DFT results

formula	space group	case	method	WF [eV]
AuSn4(110)	Ccce	11.4 Å thick film	PBE+D3	4.08
LaIrP(110)	I4_1md	4.4 Å thick film	DFT-PBE	2.89